Calculated properties

According to CCSD(T) with measured sublimation enthalpies, the reaction MoH2Cp2(g) + 26/3 O3(g) → Mo(s) + 10 CO2(g) + 6 H2O(g) has a 298 K reaction enthalpy of -71.93 eV.